DFT results

According to BLYP+D3(BJ), Ga-site Al (next to 4 Sb) in triclinic Ga7P2As2Sb3 (space group P1) (1-in-14 replacement) (remark: doubtful: it includes the strain energy of another functional's geometry) has a ΔE_sub of -0.2 eV.

At the r²SCAN+rVV10 level, Zn-site Ag (next to 1 Al, 8 Au and 5 Zn) in tetragonal Au5Zn4Al (space group P4/mmm) (1-in-16 replacement) shows a ΔE_sub of 0.2 eV.

According to r²SCAN+rVV10, Ir-site Ag in trigonal IrGe4 (space group P3121) (1-in-6 replacement) has a ΔE_sub of 2.7 eV.

At the r²SCAN+rVV10 level, Ta-site Sc in trigonal TaSi2 (space group P3212) (1-in-9 replacement) shows a ΔE_sub of 0.2 eV.

According to r²SCAN+D3(BJ), Cl substituting for I in a sheet of ZrS2I2 (1 in 12) (remark: doubtful: it includes the strain energy of another functional's geometry) has a ΔE_sub of -0.9 eV.

According to r²SCAN-L, Al-site Pb (next to 4 Ag and 8 Al) in monoclinic Ag6Al5 (space group Cm) (1-in-15 replacement) (remark: doubtful: it includes the strain energy of another functional's geometry) has a ΔE_sub of 1.2 eV.

According to SevenNet-l3i5 (machine-learned potential), N-site C in hexagonal Sc4SnBiN2 (space group P-6m2) (1-in-8 replacement) has a ΔE_sub of 2.4 eV.

At the PET-MAD-S 1.6 (machine-learned potential) level, C-site N (next to 4 Si) in orthorhombic GeSi2C2Sn (space group Pmm2) (1-in-8 replacement) shows a ΔE_sub of -0.4 eV.

According to PET-OMAD-S (machine-learned potential), Ge-site Pb in rhombohedral Li2BaCd2Ge2 (space group R-3m) (1-in-8 replacement) has a ΔE_sub of 0.4 eV.

At the r2SCAN level, Sn-site As in cubic Rh6SnSb (space group Fm-3m) (1-in-4 replacement) shows a ΔE_sub of 0.2 eV.

At the r2SCAN level, B-site Ge (site 5 of 5) in orthorhombic MgB7 (space group Imma) (1-in-56 replacement) shows a ΔE_sub of 4.1 eV.

At the PET-OMat-S (machine-learned potential) level, In substituting for Ga (site 1 of 3) in La2Au3ZnGa4 (space group P-4m2) (1 in 16) shows a ΔE_sub of 0.4 eV.

At the MACE-MPA-0 (machine-learned potential) level, Al-site Ir in chalcopyrite CuAlSe2 (1-in-10 replacement) shows a ΔE_sub of 3.3 eV.

According to HSE06, I-site Se (next to 2 In, 3 Rb and 1 Tl) in monoclinic Rb2TlInI4 (space group P2/m) (1-in-16 replacement) has a ΔE_sub of 1.7 eV.

According to r²SCAN+SOC, Ga-site Cd (site 4 of 5) in monoclinic InGa5P4As2 (space group Cm) (1-in-15 replacement) (remark: doubtful: it includes the strain energy of another functional's geometry) has a ΔE_sub of 1.3 eV.

According to r2SCAN, Rb-site Ra in rhombohedral RbHS (space group R3m) (1-in-12 replacement) (remark: doubtful) has a ΔE_sub of 0.5 eV.